Simulation summary

amorphous SiO2 surface bearing 4.1 OH groups per nm², reaction O-H* + Hf(NMe2)4 → O-Hf(NMe2)3* + HNMe2 (Hf(NMe2)4 = tetrakis(dimethylamido)hafnium) at a full inhibitor layer of dichlorodimethylsilane (bound by SiMe2Cl2 + H* → SiC2H6Cl* + HCl; 2.8 per nm²), less one molecule per cell,, 10 Pa gas pressure, 1.45 nm² cell / transition-state theory on rev-vdW-DF2//r²SCAN+rVV10 (remark: not checked against measurements; from a constrained structure, not a true saddle; one patch of a glass that a learned potential made; the slab has a lower form; with estimated vibrations) / log10 of the net rate per site in s⁻¹ at 150 °C, ignoring competing reactions: -0.2 / log10 of the net rate per site in s⁻¹ at 250 °C, ignoring competing reactions: -1.2 / log10 of the net rate per site in s⁻¹ at 350 °C, ignoring competing reactions: -1.9
amorphous Si3N4 with 4.3×10¹⁴ cm⁻² NH2 and 4.3×10¹⁴ cm⁻² NH, reaction [CH3O3S]* + HfCp(NMe2)3 → NMe2* + [CH3O3S]Hf(C5H5)(NMe2)2 (HfCp(NMe2)3 = (cyclopentadienyl)tris(dimethylamido)hafnium) at a full inhibitor layer of methanesulfonic acid (bound by MeSO3H + NH2* → CH3SO3* + NH3; 3.4 per nm²), 10 Pa gas pressure, 1.16 nm² cell / transition-state theory on rev-vdW-DF2//r²SCAN+rVV10 (remark: not checked against measurements; from a constrained structure, not a true saddle; its edge-sharing tetrahedra may be unusually reactive; one patch of a glass that a learned potential made; the final products' energy is unknown; the slab has a lower form; with estimated vibrations) / log10 of the net rate per site in s⁻¹ at 150 °C, ignoring competing reactions: -47.2 / log10 of the net rate per site in s⁻¹ at 250 °C, ignoring competing reactions: -39.0 / log10 of the net rate per site in s⁻¹ at 350 °C, ignoring competing reactions: -33.4